Computed values

With r2SCAN meta-GGA, we obtain for YMnSe3 (Pnma, no. 62) an average Y Bader charge of 1.96 e, an average Mn Bader charge of 1.17 e and an average Se Bader charge of -1.04 e.
With r2SCAN meta-GGA, we obtain for VCrFe14 (Cmmm, no. 65) an average V Bader charge of 0.84 e, an average Cr Bader charge of 0.44 e and an average Fe Bader charge of -0.09 e.
Calculations on RaSrZrSnO6 (F-43m, no. 216) with r2SCAN meta-GGA yield an average Ra Bader charge of 1.61 e, an average Sr Bader charge of 1.65 e, an average Zr Bader charge of 2.64 e, an average Sn Bader charge of 2.56 e and an average O Bader charge of -1.41 e.
With r2SCAN meta-GGA, we obtain for eta-carbide W6Ni6C an average W Bader charge of 0.66 e, an average Ni Bader charge of -0.37 e and an average C Bader charge of -1.74 e.
Calculations on Pd4CuAg4 (I4/mmm, no. 139) with r2SCAN meta-GGA yield an average Pd Bader charge of -0.14 e, an average Cu Bader charge of 0.23 e and an average Ag Bader charge of 0.09 e.
Calculations on Y2PdPt3Si4 (P-4m2) with r2SCAN meta-GGA yield an average Y Bader charge of 1.80 e, an average Pd Bader charge of -0.77 e, an average Pt Bader charge of -2.09 e and an average Si Bader charge of 0.86 e.
Calculations on BiW2O2Cl8 (P-1, no. 2) with r2SCAN+U+rVV10 yield an average Bi Bader charge of 1.73 e, an average W Bader charge of 2.46 e, an average O Bader charge of -1.13 e and an average Cl Bader charge of -0.55 e.
With r2SCAN+U, we obtain for Hg2Ni2SF6 (Fd-3m) an average Hg Bader charge of 0.97 e, an average Ni Bader charge of 1.51 e, an average S Bader charge of -0.34 e and an average F Bader charge of -0.77 e.
Calculations on ScMoB2 (Pmc21) with r2SCAN meta-GGA yield an average Sc Bader charge of 1.55 e, an average Mo Bader charge of 0.40 e and an average B Bader charge of -0.97 e.
Calculations on MnPd2Au9 (P4/mmm, no. 123) with r2SCAN meta-GGA yield an average Mn Bader charge of 1.11 e, an average Pd Bader charge of 0.06 e and an average Au Bader charge of -0.14 e.
With r2SCAN+U, we obtain for CrRhSbO6 (P42nm, no. 102) an average Cr Bader charge of 1.98 e, an average Rh Bader charge of 1.68 e, an average Sb Bader charge of 3.07 e and an average O Bader charge of -1.12 e.
Calculations on CaScAu4Zn2 (R-3m, no. 166) with r2SCAN meta-GGA yield an average Ca Bader charge of 1.43 e, an average Sc Bader charge of 1.68 e, an average Au Bader charge of -0.98 e and an average Zn Bader charge of 0.40 e.
With r2SCAN meta-GGA, we obtain for Ca3IrO6 (P21/c) an average Ca Bader charge of 1.59 e, an average Ir Bader charge of 2.30 e and an average O Bader charge of -1.18 e.
Calculations on LaGa2Al (Cmcm) with r2SCAN meta-GGA yield an average La Bader charge of 1.36 e, an average Ga Bader charge of -0.84 e and an average Al Bader charge of 0.32 e.
With r2SCAN+U, we obtain for BaMgVF7 (P21/c) an average Ba Bader charge of 1.77 e, an average Mg Bader charge of 1.79 e, an average V Bader charge of 2.12 e and an average F Bader charge of -0.81 e.
With r2SCAN+rVV10, we obtain for C6H8Cl2CuN4 (P-1, no. 2) an average Cu Bader charge of 1.09 e, an average C Bader charge of 0.30 e, an average N Bader charge of -0.81 e, an average H Bader charge of 0.21 e and an average Cl Bader charge of -0.66 e.
With r2SCAN meta-GGA, we obtain for PaPuS3 (Pnma, no. 62) an average Pa Bader charge of 2.07 e, an average Pu Bader charge of 1.63 e and an average S Bader charge of -1.24 e.
Calculations on SrPd3Ag9 (C2/m) with r2SCAN meta-GGA yield an average Sr Bader charge of 1.46 e, an average Pd Bader charge of -0.35 e and an average Ag Bader charge of -0.05 e.
Calculations on Mn3Cr(PO4)6 (R3, no. 146) with r2SCAN+U yield an average Mn Bader charge of 2.17 e, an average Cr Bader charge of 2.35 e, an average P Bader charge of 3.90 e and an average O Bader charge of -1.34 e.
With r2SCAN meta-GGA, we obtain for LaPdPtZn2 (Imm2, no. 44) an average La Bader charge of 1.58 e, an average Pd Bader charge of -0.57 e, an average Pt Bader charge of -1.22 e and an average Zn Bader charge of 0.10 e.
With r2SCAN meta-GGA, we obtain for BaCa2Zn4 (Immm, no. 71) an average Ba Bader charge of 1.16 e, an average Ca Bader charge of 1.31 e and an average Zn Bader charge of -0.95 e.
Calculations on BaAgAsSe3 (C2/m, no. 12) with r2SCAN+rVV10 yield an average Ag Bader charge of 0.31 e, an average Ba Bader charge of 1.49 e, an average As Bader charge of 0.45 e and an average Se Bader charge of -0.75 e.
Calculations on Mn2ScInO6 (R3, no. 146) with r2SCAN+U yield an average Mn Bader charge of 1.79 e, an average Sc Bader charge of 2.10 e, an average In Bader charge of 1.96 e and an average O Bader charge of -1.27 e.
With r2SCAN+rVV10, we obtain for K2HfSnTe4 (P2/m, no. 10) an average K Bader charge of 0.78 e, an average Hf Bader charge of 1.86 e, an average Sn Bader charge of 0.77 e and an average Te Bader charge of -1.05 e.